{"formula": "single copper adatom on copper (111) with gallium on a quarter of the top-layer lattice sites", "xc": "r2SCAN+rVV10", "remark": "not checked against measurements; the added element's arrangement is assumed", "hopping diffusion barrier in the easiest direction [eV]": 0.168}